Formula, Symmetry, Theory, Effective mass of electrons [m_0]
gallium(III) arsenate (GaAsO₄), Cmmm, PBEsol, 0.21